Computed values

TiSi2(111) surface reaction TiBr4* → TiBr3* + Br* (C54 structure, Si-terminated slab, 10.3 at./nm² of preadsorbed Cl), lateral cell area: 1.36 nm²; harmonic transition-state theory on r2SCAN+rVV10//rev-vdW-DF2 (remark: the same calculation in rev-vdW-DF2 missed its lab check on clean surfaces' barriers; the surface itself rearranges; the layer rearranges into a lower form than its reference; it may split as it lands; the layer has a lower arrangement that the search missed; the saddle has no imaginary mode on a rigid slab; counts from the reactant's rearranged layer; the top may be too high, as its layer is in a higher form than the reactant's; may include a further rebuilding of the surface; may be too fast, as any rise to the separated fragments isn't counted); log10 of the forward rate constant in s⁻¹ (200 °C) 0.7; log10 of the forward rate constant in s⁻¹ (300 °C) 2.6; log10 of the forward rate constant in s⁻¹ (400 °C) 4.0